Simulation summary

Task: estimate the r2SCAN meta-GGA result for orthorhombic Ni13Pd4PtIn6N4 (Pmm2).
Answer: shear modulus G 64 GPa and modulus of elasticity 173 GPa

Q: What does r2SCAN meta-GGA give for tetragonal Sr2CoVAsO3 (P4/nmm)?
A: The shear modulus G is 59 GPa and the modulus of elasticity is 150 GPa.

Task: estimate the r2SCAN meta-GGA result for Be13Sb (Fm-3c).
Answer: shear modulus G 80 GPa and modulus of elasticity 190 GPa

Task: estimate the r2SCAN meta-GGA result for the (001) surface of Ta2NbHg (P4/nmm).
Answer: surface energy σ 0.75 J m-2

Q: What does r2SCAN meta-GGA give for tetragonal KBa7Hf8N16 (P4mm)?
A: The volumetric mass density is 7.69 g/cm³, the energy above the convex hull of competing phases is 44 meV/atom, the cohesion energy is 5.95 eV atom⁻¹ and the D(E_F) is 0.30 per eV per atom.

Task: estimate the r²SCAN+rVV10 result for tetragonal Cs2Cd6Te7 (P4_2nm).
Answer: volumetric mass density 5.37 g/cm³, energy above the convex hull of competing phases 94 meV/atom and cohesion energy 2.44 eV atom⁻¹

Q: What does r2SCAN meta-GGA give for triclinic CrZr30TiO15N33 (P1) (remark: the magnetic order is undecided)?
A: The largest local moment is 0.91 Bohr magnetons.

Q: What does r2SCAN meta-GGA give for rhombohedral Ba9Ni4Sn5O27 (R-3m)?
A: The volumetric mass density is 6.48 g/cm³, the energy above the convex hull of competing phases is 39 meV/atom and the cohesion energy is 5.09 eV atom⁻¹.

Task: estimate the r2SCAN meta-GGA result for cubic TaNbW2 (Fm-3m).
Answer: magnetic moment per atom 0.00 μ_B/atom

Q: What does r2SCAN meta-GGA give for monoclinic Pd4Pt2SnSi2 (Pm)?
A: The shear modulus G is 51 GPa and the modulus of elasticity is 140 GPa.

Task: estimate the r2SCAN meta-GGA result for Mo3P4 (P63/mmc).
Answer: V/N 14.8 Å^3/atom

Task: estimate the r²SCAN+U result for monoclinic Li2MnO3.
Answer: shear modulus G 91 GPa and modulus of elasticity 221 GPa

Task: estimate the HSE06 hybrid DFT result for trigonal CaSnF6 (P-31c).
Answer: theoretical electronic band gap 7.81 eV

Task: estimate the r²SCAN+rVV10 result for the (10-11) facet of hexagonal BaSn3 (P6_3/mmc).
Answer: surface energy σ 0.50 J m-2

Task: estimate the r2SCAN meta-GGA result for the (1 0 1) facet of orthorhombic BaLaCuS3 (Pnma).
Answer: ionization energy 4.29 eV

Task: estimate the r²SCAN+rVV10 result for monoclinic InMoAs22Te12Se24 (Pm).
Answer: magnetic moment per atom 0.00 μ_B/atom